compound & space group & functional & bulk modulus B_0 [GPa] \\
\hline
Mo3MnN4 & P2/m & SevenNet-0 (machine-learned potential) & 291 \\